Task: estimate the rev-vdW-DF2 result for Ir(CH₂CHCH₂)₃* → Ir(CH₂CHCH₂)₂(CH₂CHCH)* + H* on Ir(111) precovered with 3.7 NH/nm² (cell cross-section 1.61 nm^2) (remark: this method missed its lab check on clean surfaces' barriers; the layer rearranges into a lower form than its reference; counts from the reactant's rearranged layer; the top may be too high, as its layer is in a higher form than the reactant's; the search may have missed a lower arrangement of the layer; the barrier may be far too high, as the top wasn't joined to the reactant; the barrier may be too low, as DFT didn't follow the whole path; no saddle, as the path falls straight to the products).
Answer: barrier along the proposed path, relative to the adsorbed reactant 0.68 eV